Calculated properties

compound, symmetry, functional, result
TlRe2O2F6, C2/m, r²SCAN, closest Re–O contact distance 1.86 Å; closest Re–F contact distance 1.92 Å; closest Tl–F contact distance 2.81 Å
V2Ir5Pt, Amm2, r²SCAN, closest V–Ir contact distance 2.66 Å; nearest-neighbour Ir–Ir distance 2.68 Å; closest Ir–Pt contact distance 2.69 Å
Sc3SI4Br3, P3m1, r2SCAN+rVV10, closest Sc–S contact distance 2.49 Å; closest Sc–Br contact distance 2.66 Å; closest Sc–I contact distance 2.88 Å
MnHfSnO6, P42nm, r2SCAN+U, closest Mn–O contact distance 1.91 Å; closest Sn–O contact distance 2.06 Å; closest Hf–O contact distance 2.07 Å
HoIr3B2, P6/mmm, r²SCAN, closest Ir–B contact distance 2.21 Å; nearest-neighbour Ho–Ho distance 3.12 Å
Ni4SiB, Pnma, r²SCAN, closest Ni–B contact distance 2.03 Å; closest Ni–Si contact distance 2.24 Å
CoPt9In2, P4/mmm, r²SCAN, closest Co–Pt contact distance 2.72 Å; nearest-neighbour Pt–Pt distance 2.72 Å; closest Pt–In contact distance 2.80 Å
La2AsBr2, P-3m1, r2SCAN+rVV10, closest La–As contact distance 3.01 Å; closest La–Br contact distance 3.09 Å
WFe4Al5, P4/mmm, r²SCAN, closest Fe–Al contact distance 2.61 Å; nearest-neighbour W–W distance 2.65 Å
NiTaO4, P2/c, r2SCAN+U, closest Ni–O contact distance 1.87 Å; closest Ta–O contact distance 1.90 Å
LiSrTeI, R-3m, r2SCAN+rVV10, closest Li–Te contact distance 2.80 Å; closest Sr–I contact distance 3.26 Å
Sr2Zn7Si, P-4m2, r²SCAN, closest Zn–Si contact distance 2.55 Å; nearest-neighbour Zn–Zn distance 2.55 Å; closest Sr–Zn contact distance 3.28 Å